DFT-PBE gives the (11-20) surface of WC-type NbN (P-6m2) (8.8 Å film) a work function of 4.05 eV. Measurements on NbN (phase not stated) find a work function of 3.92 eV.
DFT-PBEsol predicts that WTiO4(100) (I-4m2, tetragonal) (slab thickness = 3.9 Å) has a work function of 4.01 eV.
DFT-PBEsol predicts that a (010)-oriented film of FeCoNi (around 9 Å in thickness, indices relative to the ordered structure's axes, outermost Fe exchanged for Ru) has a work function of 5.05 eV.
DFT (LDA) gives 4H-Ag(0001) (P63/mmc, hexagonal) (slab thickness = 4.7 Å) (remark: doubtful) a work function of 5.08 eV. Experiment gives Ag (phase not stated) a work function of 4.3 eV (vacuum work function).
DFT-PBE gives a (001) film of MnAlGe (about 12 Å thick, with Ga for the outermost Al) a work function of 4.74 eV.
DFT-PBE gives RuNiAl3(110) (I4mm, tetragonal) (slab thickness = 6.5 Å) a work function of 4.60 eV.
DFT-PBE gives the (11-20) surface of CoCu (P-6m2) (7.5 Å film) a work function of 4.43 eV.
DFT-PBE gives HfZrVN3(11-20) (P3m1, trigonal) (slab thickness = 6.3 Å) (remark: doubtful) a work function of 3.23 eV.
DFT-PBE predicts that RuCuAl2(110) (P4/mmm, tetragonal) (slab thickness = 10.7 Å) has a work function of 4.73 eV.
DFT-PBE predicts that CuZnSSe(11-20) (P3m1, trigonal) (slab thickness = 7.6 Å) has a work function of 5.71 eV.
PW91 predicts that WC-type TaN(11-20) (slab thickness = 10.2 Å) has a work function of 4.47 eV. Experiment gives TaN (phase not stated) a work function of 4.3 eV (film, approximate, gate metal).
DFT (LDA) predicts that FeB-type TiSi(100) (slab thickness = 16.3 Å) has a work function of 3.15 eV.
DFT-PBEsol gives Ni2TlS2(101) (I4/mmm, tetragonal) (slab thickness = 10.7 Å) a work function of 4.87 eV.
DFT-PBEsol gives the (110) surface of Ni2Si (Fm-3m) (16.9 Å film) a work function of 4.92 eV. In the lab, Ni2Si (Pnma) shows a work function of 4.94 eV.
DFT-PBE gives the (110) surface of HfCoSi (F-43m) (4.1 Å film) a work function of 3.49 eV.
DFT-PBEsol predicts that L11 NiCu(11-20) (R-3m, rhombohedral) (slab thickness = 6.2 Å) has a work function of 4.61 eV.